First-principles data

O5SnW in #6 (sheared by +3% between the [001] and [010] axes) was studied in PBEsol (remark: doubtful: the cells may differ in a second way, such as a distortion that only some of them made, so their differences needn't come from the stated change), where its energy relative to the unstrained cell equals 0.374 meV/atom.